DFT results

ScInN₂ in No. 123 by GGA-PBE → lowest Γ-point phonon frequency excluding acoustic modes (imaginary reported as negative) 148.0 cm^-1
Sn₃SiO₈ in No. 5 by rigid-ion Morse (force field) → lowest Γ-point phonon frequency excluding acoustic modes (imaginary reported as negative) 72.93 cm^-1
WMoO₄ in No. 187 by PET-MAD-S 1.6+D3(BJ) (machine-learned potential) → lowest Γ-point phonon frequency excluding acoustic modes (imaginary reported as negative) 23.80 cm^-1
SiO₂ in No. 141 by LDA → lowest Γ-point phonon frequency excluding acoustic modes (imaginary reported as negative) 345.3 cm^-1, ε_∞ (isotropic average) 3.235, long-wavelength refractive index n_∞ averaged over polarisation directions 1.799, extraordinary minus ordinary refractive index 0.019; vs measured: SiO2 (cristobalite): refractive index = 1.487 (at 589 nm); SiO2 (phase not stated): electronic permittivity = 2.3 (square of refractive index); SiO2 (quartz, P3121): size of the birefringence = 0.009 (amethyst quartz)
2H-Si, +4.5% biaxial strain in the (0001) plane by MACE-MPA-0 (machine-learned potential) → lowest Γ-point phonon frequency excluding acoustic modes (imaginary reported as negative) 155.8 cm^-1
NbZrN₂ in No. 123 by r²SCAN → lowest Γ-point phonon frequency excluding acoustic modes (imaginary reported as negative) 122.8 cm^-1
InAs, +6.75% shear strain between [001] and [110] by PET-OMat-S (machine-learned potential) → lowest Γ-point phonon frequency excluding acoustic modes (imaginary reported as negative) 191.5 cm^-1
orthorhombic RuB₂, +1% uniaxial strain along [001] by MACE-MPA-0 (machine-learned potential) → lowest Γ-point phonon frequency excluding acoustic modes (imaginary reported as negative) 147.1 cm^-1
MoW in Cmmm by PET-MAD-S 1.6 (machine-learned potential) → lowest Γ-point phonon frequency excluding acoustic modes (imaginary reported as negative) 128.1 cm^-1
BiScO3 in P4mm, at 5 GPa by r²SCAN → lowest Γ-point phonon frequency excluding acoustic modes (imaginary reported as negative) -112.8 cm^-1, ε_∞ (isotropic average) 5.654, long-wavelength refractive index n_∞ averaged over polarisation directions 2.378, extraordinary minus ordinary refractive index -0.227
SnGe₃ in No. 164, +0.8% biaxial strain in the (0001) plane by LDA → lowest Γ-point phonon frequency excluding acoustic modes (imaginary reported as negative) 40.42 cm^-1
ZnSiN₂ in No. 160 by PET-MAD-S 1.6 (machine-learned potential) → lowest Γ-point phonon frequency excluding acoustic modes (imaginary reported as negative) 181.8 cm^-1
γ-Mg₂SiO₄ by PBEsol+D3(BJ) → lowest Γ-point phonon frequency excluding acoustic modes (imaginary reported as negative) 204.2 cm^-1, ε_∞ (isotropic average) 3.100, long-wavelength refractive index n_∞ averaged over polarisation directions 1.761, extraordinary minus ordinary refractive index 0.000; vs measured: Mg2SiO4 (forsterite): refractive index = 1.67 (at 589 nm, single value for birefringent crystal); Mg2SiO4 (forsterite, Pnma): size of the birefringence = 0.035 (at 589 nm, gamma minus alpha)
zinc blende CuCl in No. 216, +1% uniaxial strain along [001] by MACE-MPA-0 (machine-learned potential) → lowest Γ-point phonon frequency excluding acoustic modes (imaginary reported as negative) 141.4 cm^-1
PbSi₃C₄ in No. 156, -0.75% uniaxial strain along [11-20] by MACE-MPA-0 (machine-learned potential) → lowest Γ-point phonon frequency excluding acoustic modes (imaginary reported as negative) 91.41 cm^-1
hieratite (K₂SiF₆), +3% biaxial strain in the (001) plane, other dimensions held by r²SCAN → lowest Γ-point phonon frequency excluding acoustic modes (imaginary reported as negative) 34.65 cm^-1, ε_∞ (isotropic average) 1.817, long-wavelength refractive index n_∞ averaged over polarisation directions 1.348, extraordinary minus ordinary refractive index -0.002; vs measured: unstrained K2SiF6 (Fm-3m): refractive index = 1.339 (single crystal, at 589 nm, 298 K)